PBEsol gives the asymmetric [110] tilt grain boundary in fcc Cu with misorientation angle 45.0° and boundary planes (-2 2 7)/(-5 5 3) (remark: not checked against measurements; a lower structure may exist; may depend on the cell's size) a grain boundary energy of 0.8 J/m².
ωB97X-D3(BJ) predicts that gaseous MoH(O)(OH)I2 has a dipole moment of 2.35 D.
harmonic transition-state theory on rev-vdW-DF2 gives the reaction HN(CH3)2* → N(CH3)2* + H* on Si-terminated CoSi2(111) (remark: this method missed its lab check on barriers) a log10 of the forward rate constant in s⁻¹ (200 °C) of 6.1, a log10 of the forward rate constant in s⁻¹ (300 °C) of 7.4, a log10 of the forward rate constant in s⁻¹ (400 °C) of 8.4, a log10 of the backward rate constant in s⁻¹ (300 °C, per site at unit coverages) of 6.7 and a log10 of the reaction probability per collision from the gas (300 °C) of -0.1.
r2SCAN+rVV10 predicts that polar orthorhombic (Pca21) HfO2 with Zr on 25% of the cation sites (stress-free, one quasi-random Hf24Zr8O64 cell, single domain, axis 1 the long one and 3 along the polarization as counted from fluorite) (remark: not checked against measurements) has an elastic constant C44 of 96 GPa, an elastic constant C55 of 98 GPa and an elastic constant C66 of 139 GPa.